{"formula": "rhenium substituting for molybdenum next to one hydrogen adatom in free-standing monolayer 2H-MoTe₂", "xc": "r2SCAN+rVV10", "remark": "the same atoms are lower as another defect; a lower bound, as the guest's own compounds aren't counted; not checked against measurements", "neutral defect formation energy under Mo-rich conditions, with Re referenced to hcp Re and H to H₂ gas [eV]": 2.83, "neutral defect formation energy under Te-rich conditions, with Re referenced to hcp Re and H to H₂ gas [eV]": 2.17}
{"formula": "V_O defect in amorphous In-Ga-Zn oxide, In/Ga/Zn = 1/3/2", "case": "sample #5, 168 atoms", "xc": "DD-PBE0 + transition-state theory with r2SCAN prefactors", "remark": "a learned potential made the glass; not checked against measurements", "log D (base 10, D in cm²/s) at 100 °C with E_F pinned at the CBM and trapping in the 0 charge state": -39.0, "log D (base 10, D in cm²/s) at 200 °C with E_F pinned at the CBM and trapping in the 0 charge state": -30.8, "log D (base 10, D in cm²/s) at 300 °C with E_F pinned at the CBM and trapping in the 0 charge state": -25.5, "log D (base 10, D in cm²/s) at 400 °C with E_F pinned at the CBM and trapping in the 0 charge state": -21.7}
{"formula": "amorphous Si₃N₄ film surface with NH₂ and NH site densities of 4.3 and 4.3 nm⁻², respectively", "case": "HfCl4 adsorbed on a full inhibitor layer of 1,2,4-triazole (bound by triazole + NH2* → C2H2N3* + NH3; 3.4 per nm²), less one molecule per cell,, 1.16 nm² supercell, gas pressure 10 Pa", "xc": "transition-state theory on ωB97M-V//r2SCAN+rVV10", "remark": "not checked against measurements; one patch of a glass that a learned potential made; the slab has a lower form; with estimated vibrations", "log10 of the equilibrium fractional coverage by the intact molecule at 250 °C, ignoring reactions": 0.0}
{"formula": "gas-phase dissociation Rh(iPr-amd)(CO)2 → Rh(CO)2 + iPr-amd", "case": "iPr-amd: N,N'-diisopropylacetamidinato", "xc": "r2SCAN-D4//ωB97X-D3(BJ)", "remark": "not checked against measurements", "0 K bond dissociation energy [eV]": 3.97}
{"formula": "the reactant complex of the gas-phase oxidative addition Ir(EtCp) + NH3 → IrH(EtCp)(NH2)", "case": "triplet", "xc": "r2SCAN-D4//ωB97X-D3(BJ)", "remark": "not checked against measurements; strong spin-orbit coupling is left out", "ΔH_298 with respect to the isolated reactants [kJ mol⁻¹]": -155.9}
{"formula": "otherwise clean Si(001)-2×1", "case": "reaction SiH2* → SiH* + H* (decomposition of an adsorbed fragment; the group's H moves to a surface Si atom that is two bonds from its site) bridging the two atoms of one dimer (Ge and Ge), 2.36 nm² cell", "xc": "transition-state theory on HSE06-D3(BJ)//r2SCAN+rVV10", "remark": "r2SCAN+rVV10 missed its lab check on barriers; the path was followed in a higher electronic state", "log10[k(400 °C)/s⁻¹]": 5.1, "log10[k(600 °C)/s⁻¹]": 6.9, "log10[k(800 °C)/s⁻¹]": 8.0, "log10[k(1000 °C)/s⁻¹]": 8.8}
{"formula": "cubic elemental rhodium (Rh)", "sg": "Fm3̄m", "case": "cleavage along the (111) plane, fracture between adjacent planes of atoms initially 2.19 Å apart", "xc": "r2SCAN", "areal density of broken bonds [per nm²]": 48.0, "constrained (uniaxial-strain) modulus M normal to the plane [GPa]": 545}
{"formula": "pristine W(110)", "case": "reaction [C5H7O2]* + Ru(EtCp)2 → EtCp* + [C5H7O2]Ru(EtCp)* (Ru(EtCp)2 = bis(ethylcyclopentadienyl)ruthenium) at a full inhibitor layer of acetylacetone (enol) (bound by Hacac → C5H7O2* + ½ H2; 2.7 per nm²), 1.48 nm² supercell, gas pressure 10 Pa", "xc": "transition-state theory on optB88-vdW//r2SCAN+rVV10", "remark": "not checked against measurements; from a constrained structure, not a true saddle; the final products' energy is unknown; with estimated vibrations", "log10 of the net rate per site in s⁻¹ at 150 °C, for this reaction in the absence of competing ones": -51.9, "log10 of the net rate per site in s⁻¹ at 250 °C, for this reaction in the absence of competing ones": -42.3, "log10 of the net rate per site in s⁻¹ at 350 °C, for this reaction in the absence of competing ones": -35.8}